Computed values

crystal	symmetry	method	unit cell dimension a [angstrom]	lattice parameter b [angstrom]	c-axis length [angstrom]	density [g/cm³]	average nearest-neighbor distance ⟨dNN⟩ [angstrom]	angle β between the conventional lattice vectors a and c [deg]
TiNb2TaO8	Pm	r²SCAN	4.828	2.956	9.689	6.516	1.968	90.81